| Compound | Symmetry | System | Functional | Result |
|---|---|---|---|---|
| double perovskite Ba2CaTeO6 | - | (110) surface, 11.8-Å-thick slab | PBEsol | ionization energy 5.42 eV |
| gold indium tin antimonide Au4In2SnSb | I4/mmm | - | PBEsol | energy of formation -0.13 eV/atom |
| intermetallic Nd2Cu2Cd | Cmmm | - | HSE06 | net moment 1.41 μB/atom |
| ordered CdSe0.5S0.5 | Pmc2_1 | - | SevenNet-l3i5 (machine-learned potential) | volume 28.1 Å³/atom |